substrate-free HfO2 film with a thickness of 6 cation layers, cut parallel to the (100) plane of the polar Pca21 crystal, 1×2 surface cell, polar axis c, bare, 1 Y on the Hf sublattice and 1 interstitial H per 51 Å² cell, dopants one cation layer beneath the surface
functional: one-shot HSE06 on r2SCAN+rVV10 orbitals and geometries
remark: not checked against measurements; includes a move of the H to the surface; the k-mesh can miss a band edge
ionisation energy (face near the dopants): 6.88 eV
ionisation energy (far face): 8.44 eV
electron affinity (face near the dopants): 2.17 eV
electron affinity (far face): 3.74 eV
calculated band gap (counting any surface states): 4.71 eV

freestanding (-111)-oriented monoclinic Hf0.5Zr0.5O2 (P21/c) thin film with a thickness of 3 cation layers, alternating Hf/Zr layers, 4 substitution(s) of 2 F for one O per 44 Å² cell on each side
functional: r2SCAN+rVV10
remark: the same calculation in HSE06 missed its lab check; the k-mesh can miss a band edge
ionisation energy (from the bulk band edge, face with the higher vacuum level): 9.59 eV
ionisation energy (from the bulk band edge, face with the lower vacuum level): 9.55 eV

a free-standing (101) film of 6 cation layers cut from tetragonal (P42/nmc) Hf0.5Zr0.5O2, indexed on a 3.6 × 3.6 × 5.2 Å cell, Hf and Zr in alternate planes, bare, doped with 1 Mg for Hf and 1 O vacancy per 45 Å² cell, dopants in the second cation layer
functional: r2SCAN+rVV10
remark: not checked against measurements; the doped film is only metastable; the k-mesh can miss a band edge
ionisation energy (face near the dopants): 6.13 eV
ionisation energy (far face): 7.15 eV
electron affinity (face near the dopants): 1.78 eV
electron affinity (far face): 2.79 eV
calculated band gap (counting any surface states): 4.35 eV

isolated AlN(0001) slab of 7 cation planes built from the P6_3mc wurtzite phase, 2×2 supercell, 3 OH⁻ added on the face P points toward and 3 H⁺ on the opposite face, 1 substitutional La_Al per 33 Å² in the outermost cation layer of that opposite face
functional: one-shot HSE06 on r2SCAN+rVV10 orbitals and geometries
remark: not checked against measurements; includes a lasting rearrangement of the host; sensitive to the arrangement of H; the k-mesh can miss a band edge
ionisation energy (polarization's positive face): 6.02 eV
ionisation energy (polarization's negative face): 2.16 eV
electron affinity (polarization's positive face): 4.78 eV
electron affinity (polarization's negative face): 0.92 eV
calculated band gap (counting any surface states): 1.24 eV